Simulation summary

wurtzite gallium(III) nitride (space group No. 186), gallium vacancy (V_Ga), charge -1, spin 1, about Cs symmetry, nucleus: Ga with 4 N at 1.86 to 1.97 Å, 3.87 Å from the atom with the most spin / r2SCAN on HSE06 geometries / quadrupole coupling eQVzz/h of ⁶⁹Ga: -25.7 MHz / net spin on the atom (in its Voronoi cell): -0.002 electrons
InGaZnO4 (space group P2/m), Sn on Ga's site next to a vacancy of Zn, Ga and Zn ordered in rows, charge 0, spin 1/2, about C1 symmetry, nucleus: Ga with 5 O at 1.86 to 2.18 Å, 4.46 Å from the atom with the most spin / DD-PBE0 on HSE06 geometries (remark: this charge is never the stable one) / quadrupole coupling eQVzz/h of ⁶⁹Ga: 16.1 MHz / net spin on the atom (in its Voronoi cell): 0.000 electrons
beta-Ga2O3 (space group C2/m), Ni on Ga's site, charge 0, spin 1/2, on the Ga site with 6 O at a mean 2.00 Å, about C1 symmetry, nucleus: Ga with 6 O at 1.90 to 2.12 Å, 3.04 Å from the atom with the most spin / r2SCAN on HSE06 geometries / quadrupole coupling eQVzz/h of ⁶⁹Ga: 13.2 MHz / net spin on the atom (in its Voronoi cell): 0.001 electrons